First-principles data

| Crystal | Symmetry | Functional | Result |
|---|---|---|---|
| A15 Ta$_3$Ge | - | r2SCAN | interband ε$_2$ at 3 eV 17; interband ε$_2$ at 5 eV 14 |
| ZnAl3 | R-3m | r2SCAN | interband ε$_2$ at 0.5 eV 179; interband ε$_2$ at 0.75 eV 107; interband ε$_2$ at 1 eV 60; interband ε$_2$ at 1.25 eV 40; interband ε$_2$ at 1.5 eV 35; interband ε$_2$ at 2 eV 31 |
| cubic RuNiAs | F$\bar{4}$3m | r2SCAN | interband ε$_2$ at 3 eV 10; interband ε$_2$ at 5 eV 8.1 |
| rhombohedral RhCa$_2$Si | R3m | r2SCAN+rVV10 | interband ε$_2$ at 0.5 eV 62; interband ε$_2$ at 0.75 eV 15; interband ε$_2$ at 1 eV 7.2; interband ε$_2$ at 1.25 eV 11; interband ε$_2$ at 1.5 eV 11; interband ε$_2$ at 2 eV 4.9 |
| monoclinic Ni$_4$ZrHf$_2$P$_4$ | Pm | r2SCAN | interband ε$_2$ at 3 eV 13; interband ε$_2$ at 5 eV 9.8 |
| VCo2Al3 | P4/mmm | r2SCAN | interband ε$_2$ at 0.5 eV 21; interband ε$_2$ at 0.75 eV 21; interband ε$_2$ at 1 eV 35; interband ε$_2$ at 1.25 eV 39; interband ε$_2$ at 1.5 eV 33; interband ε$_2$ at 2 eV 26 |
| tetragonal PdRu$_2$La$_5$ | I4/mcm | r2SCAN | interband ε$_2$ at 0.5 eV 101; interband ε$_2$ at 0.75 eV 60; interband ε$_2$ at 1 eV 49; interband ε$_2$ at 1.25 eV 35; interband ε$_2$ at 1.5 eV 30; interband ε$_2$ at 2 eV 24 |
| monoclinic BiSnP | C2/m | r2SCAN+rVV10 | interband ε$_2$ at 0.5 eV 63; interband ε$_2$ at 0.75 eV 44; interband ε$_2$ at 1 eV 41; interband ε$_2$ at 1.25 eV 37; interband ε$_2$ at 1.5 eV 33; interband ε$_2$ at 2 eV 22 |